Calculated properties

Calculations on N_Si–H near the SiO₂-on-Si(001) interface, model 3 (z = 7.3 Å into Si, with z = 0 at interface 1) with HISS (remark: one site in one model; the passivant doesn't stay bonded at the defect; not checked against measurements) yield a passivation reaction energy (negative if exothermic) exchanging atoms with H2 molecules (Fermi level at mid-gap of Si) of -0.74 eV. With r²SCAN, we obtain for O vacancy with 2 added H atoms near the monoclinic HfO₂(001)/amorphous SiO₂ interface (located in the monoclinic-phase HfO₂, 0.2 Å off interface #1) (remark: one site in one model; the defect moves or rebonds away from this site; the passivant doesn't stay bonded at the defect; not checked against measurements) a passivation reaction energy (negative if exothermic) exchanging atoms with H2 molecules (Fermi level at mid-gap of monoclinic HfO2) of 0.00 eV. With HISS, we obtain for regular As-As bond + 2 H, near the Al₂O₃/In₀.₅Ga₀.₅As(001) interface, As-terminated (within In₀.₅Ga₀.₅As at 1.2 Å from interface 2, formed by Al₂O₃ and the lower In₀.₅Ga₀.₅As(001) surface terminated by arsenic) (remark: one site in one model; a lower state of another sort isn't counted; not checked against measurements) a passivation reaction energy (negative if exothermic) exchanging atoms with H2 molecules (Fermi level at mid-gap of In0.5Ga0.5As) of -0.65 eV. Calculations on a Si vacancy plus 2 H atoms near the interface of Si₄O₅N₂ on an Si(001) substrate (z = 1.0 Å into Si, with z = 0 at interface 1) with HISS (remark: one site in one model; includes a wider rearrangement of the stack; not checked against measurements) yield a passivation reaction energy (negative if exothermic) exchanging atoms with H2 molecules (Fermi level at mid-gap of Si) of -2.26 eV. With r²SCAN, we obtain for C_Si + H near the 4H-SiC/SiO₂ interface (polar faces) (at a depth of 6.4 Å in 4H-SiC, measured from interface 2 between its C face (000-1) and SiO₂) (remark: one site in one model; the passivant doesn't stay bonded at the defect; not checked against measurements) a passivation reaction energy (negative if exothermic) exchanging atoms with H2 molecules (Fermi level at mid-gap of 4H-SiC) of 0.60 eV. With r²SCAN, we obtain for (V_N + H) near the interface of polar-oriented GaN with overlying Si₃N₄ (depth 1.5 Å in a-Si₃N₄ from interface 1 with the Ga face (0001) of GaN) (remark: one site in one model; the defect moves or rebonds away from this site; the passivant doesn't stay bonded at the defect; not checked against measurements) a passivation reaction energy (negative if exothermic) exchanging atoms with H2 molecules (Fermi level at mid-gap of GaN) of -0.82 eV. Calculations on a Ga vacancy with 2 added H near the amorphous Al₂O₃/amorphous InGaZnO₄ interface (2.2 Å deep in a-InGaZnO₄, measured from interface 1) with r²SCAN (remark: one site in one model; an unsure charge correction; the passivant doesn't stay bonded at the defect; includes a wider rearrangement of the stack; not checked against measurements) yield a passivation reaction energy (negative if exothermic) exchanging atoms with H2 molecules (Fermi level at mid-gap of amorphous InGaZnO4) of -4.28 eV.